Simulation summary

| Compound | System | Functional | Remark | ⁶⁹Ga isotropic hyperfine coupling [MHz] | Dipolar hyperfine coupling T(⁶⁹Ga) (A∥ = A<sub>iso</sub> + 2T) [MHz] |
|---|---|---|---|---|---|
| alpha-gallium mononitride | F interstitial paired with a Mn-on-Ga substitution, charge +2, spin 1/2, about Cs symmetry, nucleus: Ga with 4 N at 1.90 to 2.03 Å, 3.51 Å from the atom with the most spin | PBEsol on HSE06 geometries | may be spin-contaminated; the isotropic part lacks core polarization | 9.76 | -1.01 |